Relaxed structures from a DFT study of the etch step (*N)2(*NH)SiBr + HCl(g) → (*N)2SiBrCl···*NH2 (HCl adding across the Si-N back bond (to *NH)) on β-Si3N4(0001) with 6.0 NH2 and 6.0 NH per nm²

They can include metastable forms, forms that only their symmetry keeps from distorting, and reference structures, such as a clean host or a free molecule. Many lattices were held, and may come from another functional. Learned potentials proposed many of the starting structures, and made any amorphous part.

A slab (1 Br, 1 Cl, 44 H, 68 N and 45 Si atoms), relaxed in r2SCAN+rVV10 with the first 60 atoms held:
159
Lattice="13.1581 0 0 -6.5791 11.3953 0 0 0 22.5" pbc="T T F"
H 10.907 0.976 6
H 6.859 1.361 6
H 1.971 1.461 6
H 4.328 4.775 6
H 0.28 5.159 6
H 8.55 5.26 6
H -2.251 8.573 6
H 6.859 8.958 6
H 1.971 9.058 6
H 4.546 1.866 6.36
H -0.657 2.727 6.36
H 9.269 3.005 6.359
H -2.033 5.664 6.36
H 5.922 6.525 6.36
H 2.689 6.803 6.359
H 4.546 9.463 6.36
H -0.657 10.323 6.36
H -3.89 10.602 6.359
N 8.772 0 7.197
Si 10.487 0.212 7.197
Si 7.731 1.379 7.197
Si 1.52 2.207 7.197
N -0.203 2.392 7.197
N 4.609 2.426 7.197
N 8.752 2.779 7.197
N 2.193 3.798 7.197
Si 3.908 4.011 7.197
Si 1.152 5.177 7.197
Si 8.099 6.006 7.197
N -1.97 6.225 7.197
N 6.376 6.191 7.197
N 2.173 6.577 7.197
N -4.386 7.597 7.197
Si -2.672 7.809 7.197
Si 7.731 8.975 7.197
Si 1.52 9.804 7.197
N -0.203 9.989 7.197
N 4.609 10.023 7.197
N -4.406 10.375 7.197
N 4.386 0 8.649
N 10.985 1.02 8.649
N 1.97 1.372 8.649
N 6.783 1.406 8.649
Si 5.059 1.591 8.649
Si -1.152 2.42 8.649
Si 9.251 3.586 8.649
N -2.193 3.799 8.649
N 4.406 4.818 8.649
N 0.203 5.205 8.649
N 8.549 5.171 8.649
Si -1.52 5.389 8.649
Si 5.427 6.218 8.649
Si 2.672 7.384 8.649
N 4.386 7.597 8.649
N -2.173 8.617 8.649
N 1.97 8.969 8.649
N 6.782 9.003 8.649
Si 5.059 9.188 8.649
Si -1.152 10.017 8.649
Si -3.908 11.183 8.649
N 8.774 0 10.121
Si 10.489 0.189 10.094
Si 7.731 1.386 10.111
Si 1.519 2.208 10.098
N -0.209 2.397 10.093
N 4.615 2.408 10.103
N 8.763 2.785 10.089
N 2.198 3.795 10.118
Si 3.922 3.995 10.102
Si 1.169 5.189 10.092
Si 8.08 6.014 10.099
N -1.96 6.225 10.077
N 6.353 6.186 10.099
N 2.181 6.595 10.1
N 8.766 7.6 10.112
Si -2.672 7.808 10.107
Si 7.733 8.987 10.105
Si 1.5 9.805 10.105
N -0.222 9.987 10.101
N 4.622 10.007 10.099
N -4.408 10.395 10.099
Si -1.221 2.427 11.481
Si 9.241 3.622 11.528
N 0.217 5.197 11.54
Si -1.502 5.398 11.519
N 11.005 0.995 11.554
N 1.92 1.365 11.576
N 6.804 1.423 11.571
Si 5.085 1.573 11.568
N -2.195 3.817 11.58
N 4.401 4.793 11.564
N 8.526 5.185 11.55
Si 5.411 6.199 11.567
Si 2.664 7.419 11.562
N -2.177 8.587 11.566
N 1.948 8.986 11.564
N 6.799 9.015 11.563
Si 5.083 9.182 11.567
Si -1.174 9.993 11.57
Si -3.903 11.179 11.567
N -2.196 11.391 11.615
N 4.385 7.596 11.656
N 4.509 2.417 12.94
N 8.821 2.723 12.894
N -2.016 6.215 12.902
N 4.56 10.047 12.95
N -4.391 10.317 12.946
Si 10.441 0.207 13.005
Si 1.545 2.236 13
N -0.238 2.471 12.979
Si 3.889 4.003 13.023
Si 1.139 5.199 13.003
Si 8.111 6.013 13.023
N 6.411 6.193 12.954
N 2.159 6.551 12.95
Si 7.742 8.959 13.031
Si 1.502 9.816 13.034
N -0.182 10.015 12.952
N 8.751 0.008 13.143
Si 7.745 1.408 13.058
N 2.163 3.811 13.115
N -4.383 7.592 13.134
Si -2.67 7.787 13.052
H -0.412 3.371 13.483
H -0.756 1.789 13.637
H -2.367 5.579 13.613
H 2.904 6.502 13.647
H 6.091 6.885 13.635
H 4.113 9.413 13.617
H 4.455 1.825 13.774
H 9.131 3.161 13.753
H -0.662 10.379 13.784
H -3.841 10.549 13.776
N 11.135 1.012 14.397
N 4.286 4.886 14.444
N 0.115 5.019 14.382
N 8.653 5.182 14.447
N 6.748 8.857 14.435
N 2.093 9.018 14.445
N 7 1.677 14.557
H 6.386 2.483 14.587
H 5.253 5.151 14.57
H -0.555 5.748 14.593
H 1.774 8.074 14.616
N -2.12 8.303 14.571
H 6.075 9.596 14.574
H -1.111 8.352 14.659
Cl 1.738 1.339 14.819
H 8.07 4.449 14.832
H 10.536 1.67 14.883
H -2.473 9.141 15.035
H 11.525 0.374 15.081
H 6.51 0.93 15.056
H 0.588 4.7 15.22
H 8.925 5.818 15.189
H 3.902 4.498 15.298
H 7.274 8.688 15.285
H 2.005 9.579 15.285
Br -1.996 11.293 15.798

A slab (1 Br, 1 Cl, 44 H, 68 N and 45 Si atoms), relaxed in r2SCAN+rVV10 with the first 60 atoms held:
159
Lattice="13.1581 0 0 -6.5791 11.3953 0 0 0 25" pbc="T T F"
H 10.907 0.976 6
H 6.859 1.361 6
H 1.971 1.461 6
H 4.328 4.775 6
H 0.28 5.159 6
H 8.55 5.26 6
H -2.251 8.573 6
H 6.859 8.958 6
H 1.971 9.058 6
H 4.546 1.866 6.36
H -0.657 2.727 6.36
H 9.269 3.005 6.359
H -2.033 5.664 6.36
H 5.922 6.525 6.36
H 2.689 6.803 6.359
H 4.546 9.463 6.36
H -0.657 10.323 6.36
H -3.89 10.602 6.359
N 8.772 0 7.197
Si 10.487 0.212 7.197
Si 7.731 1.379 7.197
Si 1.52 2.207 7.197
N -0.203 2.392 7.197
N 4.609 2.426 7.197
N 8.752 2.779 7.197
N 2.193 3.798 7.197
Si 3.908 4.011 7.197
Si 1.152 5.177 7.197
Si 8.099 6.006 7.197
N -1.97 6.225 7.197
N 6.376 6.191 7.197
N 2.173 6.577 7.197
N -4.386 7.597 7.197
Si -2.672 7.809 7.197
Si 7.731 8.975 7.197
Si 1.52 9.804 7.197
N -0.203 9.989 7.197
N 4.609 10.023 7.197
N -4.406 10.375 7.197
N 4.386 0 8.649
N 10.985 1.02 8.649
N 1.97 1.372 8.649
N 6.783 1.406 8.649
Si 5.059 1.591 8.649
Si -1.152 2.42 8.649
Si 9.251 3.586 8.649
N -2.193 3.799 8.649
N 4.406 4.818 8.649
N 0.203 5.205 8.649
N 8.549 5.171 8.649
Si -1.52 5.389 8.649
Si 5.427 6.218 8.649
Si 2.672 7.384 8.649
N 4.386 7.597 8.649
N -2.173 8.617 8.649
N 1.97 8.969 8.649
N 6.782 9.003 8.649
Si 5.059 9.188 8.649
Si -1.152 10.017 8.649
Si -3.908 11.183 8.649
N 8.773 0 10.129
Si 10.493 0.198 10.102
Si 7.74 1.389 10.101
Si 1.507 2.212 10.095
N -0.218 2.386 10.099
N 4.614 2.413 10.095
N 8.761 2.792 10.094
N 2.191 3.799 10.128
Si 3.913 4.001 10.1
Si 1.157 5.193 10.102
Si 8.085 6.007 10.102
N -1.963 6.21 10.093
N 6.36 6.189 10.094
N 2.181 6.592 10.094
N -4.385 7.597 10.128
Si -2.665 7.797 10.102
Si 7.737 8.985 10.102
Si 1.505 9.805 10.102
N -0.219 9.99 10.094
N 4.618 10.01 10.094
N -4.404 10.393 10.093
N 4.387 0 11.646
N 10.988 0.998 11.558
N 1.961 1.377 11.562
N 6.796 1.415 11.554
Si 5.079 1.584 11.551
Si -1.174 2.403 11.555
Si 9.243 3.603 11.556
N -2.193 3.797 11.648
N 4.408 4.805 11.553
N 0.213 5.221 11.554
N 8.53 5.174 11.555
Si -1.507 5.388 11.557
Si 5.417 6.209 11.556
Si 2.668 7.405 11.555
N 4.386 7.597 11.645
N -2.169 8.599 11.554
N 1.951 8.975 11.555
N 6.792 9.008 11.551
Si 5.075 9.184 11.556
Si -1.163 10.002 11.556
Si -3.908 11.185 11.556
N -0.164 2.418 12.947
N 4.566 2.464 12.925
N 8.75 2.726 12.935
N 6.417 6.211 12.941
N -2.019 6.255 12.935
N 2.17 6.533 12.937
N -0.158 10.012 12.936
N 4.562 10.05 12.934
N -4.411 10.312 12.918
Si 10.474 0.224 13.027
Si 7.725 1.362 13.018
Si 1.519 2.262 12.964
Si 3.904 4.035 13.019
Si 1.134 5.182 13.022
Si 8.114 6.005 13.022
Si -2.688 7.828 13.021
Si 7.717 8.958 13.019
Si 1.536 9.803 13.022
N 2.194 3.814 13.148
N 8.767 7.595 13.178
N 2.189 11.394 13.181
H 9.509 2.679 13.619
H -0.501 3.102 13.629
H -2.438 5.623 13.619
H 2.915 6.5 13.633
H 6.082 6.894 13.623
H 4.173 9.416 13.632
H -0.516 10.665 13.633
H 4.366 1.848 13.706
H -3.72 10.338 13.665
N 10.904 1.132 14.425
N 6.729 1.309 14.434
N 4.321 4.913 14.438
N 0.144 5.078 14.418
N 8.684 5.175 14.424
N -2.245 8.722 14.429
N 6.717 8.885 14.425
N 2.094 8.976 14.429
H 11.878 1.332 14.602
H 6.172 2.127 14.644
H 8.385 4.22 14.567
H 5.293 5.141 14.592
H -0.552 5.788 14.588
H 1.77 8.031 14.586
H -1.262 8.899 14.586
H 6.091 9.667 14.573
Br 2.047 1.271 14.992
H 10.428 0.876 15.28
H 7.219 0.996 15.262
H 3.863 4.602 15.285
H 0.565 4.741 15.273
H 8.644 5.71 15.281
H -2.707 8.428 15.279
H 7.233 8.683 15.272
H 2.077 9.52 15.281
H 0.502 2.285 16.395
Cl -0.375 2.815 17.202

A slab (1 Br, 1 Cl, 44 H, 68 N and 45 Si atoms), relaxed in r2SCAN+rVV10 with the first 60 atoms held:
159
Lattice="13.1581 0 0 -6.5791 11.3953 0 0 0 25" pbc="T T F"
H 10.907 0.976 6
H 6.859 1.361 6
H 1.971 1.461 6
H 4.328 4.775 6
H 0.28 5.159 6
H 8.55 5.26 6
H -2.251 8.573 6
H 6.859 8.958 6
H 1.971 9.058 6
H 4.546 1.866 6.36
H -0.657 2.727 6.36
H 9.269 3.005 6.359
H -2.033 5.664 6.36
H 5.922 6.525 6.36
H 2.689 6.803 6.359
H 4.546 9.463 6.36
H -0.657 10.323 6.36
H -3.89 10.602 6.359
N 8.772 0 7.197
Si 10.487 0.212 7.197
Si 7.731 1.379 7.197
Si 1.52 2.207 7.197
N -0.203 2.392 7.197
N 4.609 2.426 7.197
N 8.752 2.779 7.197
N 2.193 3.798 7.197
Si 3.908 4.011 7.197
Si 1.152 5.177 7.197
Si 8.099 6.006 7.197
N -1.97 6.225 7.197
N 6.376 6.191 7.197
N 2.173 6.577 7.197
N -4.386 7.597 7.197
Si -2.672 7.809 7.197
Si 7.731 8.975 7.197
Si 1.52 9.804 7.197
N -0.203 9.989 7.197
N 4.609 10.023 7.197
N -4.406 10.375 7.197
N 4.386 0 8.649
N 10.985 1.02 8.649
N 1.97 1.372 8.649
N 6.783 1.406 8.649
Si 5.059 1.591 8.649
Si -1.152 2.42 8.649
Si 9.251 3.586 8.649
N -2.193 3.799 8.649
N 4.406 4.818 8.649
N 0.203 5.205 8.649
N 8.549 5.171 8.649
Si -1.52 5.389 8.649
Si 5.427 6.218 8.649
Si 2.672 7.384 8.649
N 4.386 7.597 8.649
N -2.173 8.617 8.649
N 1.97 8.969 8.649
N 6.782 9.003 8.649
Si 5.059 9.188 8.649
Si -1.152 10.017 8.649
Si -3.908 11.183 8.649
N 8.773 -0.001 10.129
Si 10.493 0.198 10.101
Si 7.74 1.389 10.101
Si 1.508 2.212 10.095
N -0.217 2.387 10.098
N 4.614 2.413 10.095
N 8.76 2.792 10.094
N 2.192 3.8 10.127
Si 3.914 4.001 10.1
Si 1.158 5.193 10.101
Si 8.086 6.007 10.102
N -1.963 6.211 10.093
N 6.361 6.189 10.094
N 2.181 6.592 10.095
N -4.386 7.597 10.128
Si -2.665 7.797 10.103
Si 7.736 8.985 10.102
Si 1.505 9.805 10.102
N -0.22 9.99 10.094
N 4.618 10.01 10.094
N -4.404 10.393 10.094
N 4.386 0 11.648
N 10.988 1 11.556
N 1.962 1.378 11.562
N 6.796 1.415 11.554
Si 5.079 1.583 11.551
Si -1.173 2.404 11.553
Si 9.244 3.602 11.557
N -2.192 3.798 11.649
N 4.409 4.805 11.552
N 0.213 5.22 11.553
N 8.532 5.175 11.555
Si -1.508 5.389 11.557
Si 5.418 6.209 11.556
Si 2.668 7.405 11.556
N 4.385 7.597 11.647
N -2.169 8.599 11.555
N 1.951 8.975 11.555
N 6.792 9.007 11.552
Si 5.075 9.184 11.557
Si -1.164 10.002 11.557
Si -3.909 11.185 11.558
N -0.163 2.418 12.944
N 4.568 2.463 12.925
N 8.75 2.726 12.936
N 6.418 6.21 12.941
N -2.014 6.255 12.938
N 2.167 6.534 12.939
N -0.158 10.012 12.937
N 4.56 10.051 12.935
N -4.419 10.317 12.923
Si 10.473 0.226 13.023
Si 7.724 1.363 13.018
Si 1.52 2.261 12.964
Si 3.906 4.035 13.016
Si 1.136 5.179 13.017
Si 8.116 6.006 13.021
Si -2.686 7.829 13.023
Si 7.717 8.957 13.021
Si 1.536 9.804 13.022
N 2.196 3.814 13.14
N 8.769 7.595 13.176
N 2.189 11.394 13.179
H 9.507 2.676 13.621
H -0.498 3.102 13.627
H -2.432 5.624 13.623
H 2.915 6.497 13.633
H 6.088 6.9 13.619
H 4.16 9.417 13.627
H -0.515 10.667 13.633
H 4.368 1.847 13.706
H -3.733 10.353 13.674
N 10.908 1.141 14.42
N 6.73 1.308 14.435
N 4.32 4.913 14.436
N 0.15 5.064 14.423
N 8.684 5.176 14.424
N -2.243 8.722 14.431
N 6.713 8.869 14.419
N 2.099 8.979 14.428
H 11.891 1.333 14.556
H 6.173 2.125 14.645
H 8.382 4.222 14.564
H 5.292 5.146 14.586
H -0.524 5.796 14.604
H 1.778 8.034 14.59
H -1.262 8.905 14.585
H 6.055 9.622 14.571
Br 2.056 1.32 15.009
H 10.501 0.797 15.281
H 7.224 0.998 15.262
H 3.872 4.59 15.284
H 0.622 4.764 15.266
H 8.63 5.712 15.281
H -2.703 8.425 15.282
H 7.208 8.661 15.277
H 2.092 9.526 15.279
H 0.385 0.138 16.258
Cl 6.199 11.023 17.176

A slab (1 Br, 1 Cl, 44 H, 68 N and 45 Si atoms), relaxed in r2SCAN+rVV10 with the first 60 atoms held:
159
Lattice="13.1581 0 0 -6.5791 11.3953 0 0 0 25" pbc="T T F"
H 10.907 0.976 6
H 6.859 1.361 6
H 1.971 1.461 6
H 4.328 4.775 6
H 0.28 5.159 6
H 8.55 5.26 6
H -2.251 8.573 6
H 6.859 8.958 6
H 1.971 9.058 6
H 4.546 1.866 6.36
H -0.657 2.727 6.36
H 9.269 3.005 6.359
H -2.033 5.664 6.36
H 5.922 6.525 6.36
H 2.689 6.803 6.359
H 4.546 9.463 6.36
H -0.657 10.323 6.36
H -3.89 10.602 6.359
N 8.772 0 7.197
Si 10.487 0.212 7.197
Si 7.731 1.379 7.197
Si 1.52 2.207 7.197
N -0.203 2.392 7.197
N 4.609 2.426 7.197
N 8.752 2.779 7.197
N 2.193 3.798 7.197
Si 3.908 4.011 7.197
Si 1.152 5.177 7.197
Si 8.099 6.006 7.197
N -1.97 6.225 7.197
N 6.376 6.191 7.197
N 2.173 6.577 7.197
N -4.386 7.597 7.197
Si -2.672 7.809 7.197
Si 7.731 8.975 7.197
Si 1.52 9.804 7.197
N -0.203 9.989 7.197
N 4.609 10.023 7.197
N -4.406 10.375 7.197
N 4.386 0 8.649
N 10.985 1.02 8.649
N 1.97 1.372 8.649
N 6.783 1.406 8.649
Si 5.059 1.591 8.649
Si -1.152 2.42 8.649
Si 9.251 3.586 8.649
N -2.193 3.799 8.649
N 4.406 4.818 8.649
N 0.203 5.205 8.649
N 8.549 5.171 8.649
Si -1.52 5.389 8.649
Si 5.427 6.218 8.649
Si 2.672 7.384 8.649
N 4.386 7.597 8.649
N -2.173 8.617 8.649
N 1.97 8.969 8.649
N 6.782 9.003 8.649
Si 5.059 9.188 8.649
Si -1.152 10.017 8.649
Si -3.908 11.183 8.649
N 8.773 0 10.13
Si 10.493 0.198 10.102
Si 7.74 1.389 10.101
Si 1.507 2.212 10.094
N -0.218 2.386 10.098
N 4.614 2.413 10.095
N 8.761 2.791 10.094
N 2.191 3.8 10.13
Si 3.914 4.001 10.102
Si 1.157 5.193 10.103
Si 8.085 6.007 10.102
N -1.963 6.211 10.093
N 6.36 6.189 10.093
N 2.18 6.592 10.095
N -4.385 7.597 10.129
Si -2.665 7.797 10.102
Si 7.737 8.985 10.102
Si 1.506 9.805 10.102
N -0.219 9.99 10.094
N 4.618 10.01 10.093
N -4.404 10.393 10.093
N 4.388 0.001 11.646
N 10.989 0.999 11.557
N 1.962 1.378 11.562
N 6.797 1.416 11.555
Si 5.079 1.585 11.552
Si -1.174 2.405 11.553
Si 9.243 3.603 11.555
N -2.193 3.798 11.647
N 4.408 4.803 11.553
N 0.213 5.22 11.555
N 8.531 5.175 11.554
Si -1.508 5.388 11.556
Si 5.417 6.208 11.556
Si 2.668 7.404 11.556
N 4.386 7.597 11.644
N -2.168 8.6 11.554
N 1.952 8.975 11.556
N 6.793 9.01 11.551
Si 5.076 9.183 11.555
Si -1.162 10.002 11.556
Si -3.907 11.186 11.556
N -0.163 2.422 12.942
N 4.565 2.464 12.926
N 8.752 2.726 12.935
N 6.421 6.215 12.936
N -2.022 6.254 12.934
N 2.173 6.531 12.937
N -0.157 10.015 12.936
N 4.562 10.05 12.933
N -4.41 10.312 12.918
Si 10.476 0.224 13.024
Si 7.725 1.363 13.019
Si 1.518 2.264 12.962
Si 3.908 4.038 13.025
Si 1.133 5.182 13.025
Si 8.116 6.007 13.02
Si -2.686 7.829 13.021
Si 7.718 8.958 13.018
Si 1.537 9.804 13.022
N 8.77 0 13.183
N 2.196 3.814 13.161
N 8.769 7.596 13.179
H 9.508 2.684 13.62
H -0.499 3.098 13.632
H -2.442 5.622 13.618
H 2.925 6.49 13.626
H 6.082 6.893 13.621
H 4.168 9.415 13.629
H -0.515 10.668 13.632
H 4.362 1.847 13.706
H -3.711 10.33 13.659
N 10.915 1.128 14.428
N 6.73 1.311 14.434
N 4.333 4.923 14.43
N 0.137 5.085 14.422
N 8.681 5.174 14.423
N -2.242 8.722 14.428
N 6.717 8.886 14.424
N 2.096 8.976 14.429
H 11.897 1.297 14.6
H 6.17 2.127 14.644
H 8.372 4.222 14.561
H 5.303 5.155 14.587
H -0.551 5.813 14.554
H 1.782 8.027 14.581
H -1.259 8.899 14.585
H 6.088 9.664 14.569
Br 2.012 1.24 14.985
H 10.445 0.838 15.275
H 7.217 0.997 15.264
H 3.843 4.693 15.286
H 0.624 4.872 15.285
H 8.627 5.709 15.28
H -2.704 8.429 15.279
H 7.231 8.684 15.272
H 2.074 9.517 15.283
H 2.111 3.025 16.334
Cl 2.192 4.034 17.176
